Calculated properties

[WC] orthorhombic Ag2Ge4O9 (#29): computed VBM–CBM gap = 0.40 eV
[HSE06+D3(BJ)] monoclinic TiZr2Se3Te2S (#8): computed VBM–CBM gap = 0.00 eV
[optB86b-vdW] CuCoSn4 (I422): computed VBM–CBM gap = 0.00 eV
[HSE06] tetragonal Au2CdSiSe4 (#121), at the lattice parameters of Ag2CdSiSe4: computed VBM–CBM gap = 0.43 eV
[PBEsol+DMFT] cubic MoZn6 (#225): computed VBM–CBM gap = 0.00 eV
[HSE06+D3(BJ)] C20H8N2S4 (P21), at 6 GPa: computed VBM–CBM gap = 2.04 eV
[HSE06] Pb4GaNbO8 (Cmmm), at 2 GPa: computed VBM–CBM gap = 2.65 eV
[TASK] hexagonal PuFe2 (#194): computed VBM–CBM gap = 0.00 eV
[HSE06] ZnSnN2 (R3m): computed VBM–CBM gap = 0.00 eV
[HSEsol] rhombohedral Co3CuAl3 (#160), +3% uniaxial strain parallel to [0001]: computed VBM–CBM gap = 0.00 eV
[r2SCANh] rhombohedral RaPdCl6 (#166): computed VBM–CBM gap = 1.67 eV
[LDA] monoclinic PbCd2SSe2 (#8): computed VBM–CBM gap = 1.41 eV